Simulation summary

Compound; Symmetry; System; Method; Remark; Result
InP; F-43m; substitutional Ti on the In site at the P-core 90° Shockley partial, Burgers vector 1/6⟨112⟩, line along ⟨110⟩, glide plane (111), core structure: glide set, with the double-period reconstruction, one defect per 16.7 Å of line; r2SCAN; -; "distance from Ti to its nearest atom (at the core, charge 0) 2.40 Å; Löwdin charge of Ti (at the core, charge 0) 0.92 e; Hirshfeld moment of Ti (at the core, charge 0) 0.83 μB; distance of its best site from the core's centre (charge 0) 2.6 Å; excess Voronoi volume of its best site in the clean core (charge 0) -0.1 %"
SiC; F-43m; Ti on Si's site at the Si core of the Lomer edge dislocation, Burgers vector 1/2⟨110⟩, line along ⟨110⟩, glide plane (001), core structure: 5/7 ring, one defect per 12.3 Å of line; r2SCAN; the crystal between the cell's cores is strongly sheared; "distance from Ti to its nearest atom (at the core, charge 0) 2.02 Å; Löwdin charge of Ti (at the core, charge 0) 1.19 e; distance of its best site from the core's centre (charge 0) 1.9 Å; excess Voronoi volume of its best site in the clean core (charge 0) 14.5 %"
Ge; Fd-3m; interstitial titanium atom at a pure-edge Lomer dislocation, Burgers vector 1/2⟨110⟩, line along ⟨110⟩, glide plane (001), core structure: 5/7 ring, one defect per 16.1 Å of line; r2SCAN; the crystal between the cell's cores is strongly sheared; "distance from Ti to its nearest atom (at the core, charge +1) 2.64 Å; Löwdin charge of Ti (at the core, charge +1) 0.85 e; Hirshfeld moment of Ti (at the core, charge +1) 0.93 μB; distance of its best site from the core's centre (charge +1) 1.6 Å; excess Voronoi volume of its best site in the clean core (charge +1) 13.9 %"